* interstitial O near the monoclinic HfO₂(001)/amorphous SiO₂ interface, amorphous SiO₂ layer, 5.4 Å away from interface 2, bonded to 2 silicon atom(s) when the charge is 0 and 2 when it is -2: HSE06 (remark: one site in one model; shallow levels aren't counted; the defect moves or rebonds away from this site) lowest-energy charge state with the Fermi level at the valence-band maximum of monoclinic HfO₂ 0.00 e, stable charge state at EF = E_CBM of monoclinic HfO₂ -2 e